Within DFT-r2SCAN, MgZnGeO4 in P4122 is found to have a stiffness coefficient c11 of 314 GPa, a stiffness coefficient c12 of 87.0 GPa, a stiffness coefficient c13 of 140 GPa, a stiffness coefficient c33 of 248 GPa, a stiffness coefficient c44 of 117 GPa and a stiffness coefficient c66 of 59.2 GPa. Within r²SCAN+rVV10, C8H7O2RbTe in P2_1/c is found to have a stiffness coefficient c44 of 7.9 GPa, a stiffness coefficient c55 of 7.0 GPa, a stiffness coefficient c66 of 7.3 GPa, a stiffness coefficient c15 of -3.3 GPa, a stiffness coefficient c25 of 1.6 GPa and a stiffness coefficient c35 of -3.6 GPa. Within DFT-r2SCAN, Sc2Nb3C4 in C2/m is found to have a stiffness coefficient c46 of -11.7 GPa. ScGaAl in Pnma was studied in DFT-r2SCAN, where its stiffness coefficient c44 equals 63.1 GPa, its stiffness coefficient c55 equals 60.6 GPa and its stiffness coefficient c66 equals 72.8 GPa. Within DFT-r2SCAN, MnFeRuGe in F-43m is found to have a stiffness coefficient c11 of 225 GPa, a stiffness coefficient c12 of 129 GPa and a stiffness coefficient c44 of 130 GPa. Within DFT-r2SCAN, LiPbPO4 in Pna21 is found to have a stiffness coefficient c44 of 44.2 GPa, a stiffness coefficient c55 of 31.4 GPa and a stiffness coefficient c66 of 26.3 GPa. Within DFT-r2SCAN, Nb4AuAl in Cmmm is found to have a stiffness coefficient c11 of 220 GPa, a stiffness coefficient c12 of 148 GPa, a stiffness coefficient c13 of 125 GPa, a stiffness coefficient c22 of 258 GPa, a stiffness coefficient c23 of 134 GPa and a stiffness coefficient c33 of 231 GPa. Within r²SCAN+rVV10, Ba2Zr6BCl17 in I4/m is found to have a stiffness coefficient c16 of 0.5 GPa. CaGe3Se4 in Pm was studied in r²SCAN+rVV10, where its stiffness coefficient c44 equals 11.9 GPa, its stiffness coefficient c55 equals 8.6 GPa, its stiffness coefficient c66 equals 46.5 GPa, its stiffness coefficient c15 equals 5.9 GPa, its stiffness coefficient c25 equals 2.7 GPa and its stiffness coefficient c35 equals -1.1 GPa. Within DFT-r2SCAN, SnP2O7 in P2_1/c is found to have a stiffness coefficient c46 of 6.8 GPa. Within DFT-r2SCAN, Cu8ZnAl2 in P-1 is found to have a stiffness coefficient c24 of -8.8 GPa, a stiffness coefficient c25 of 10.1 GPa, a stiffness coefficient c26 of 39.3 GPa, a stiffness coefficient c34 of 21.9 GPa, a stiffness coefficient c35 of 25.6 GPa and a stiffness coefficient c36 of -21.9 GPa. Within DFT-r2SCAN, NbFeCoZn in F-43m is found to have a stiffness coefficient c11 of 231 GPa, a stiffness coefficient c12 of 120 GPa and a stiffness coefficient c44 of 111 GPa.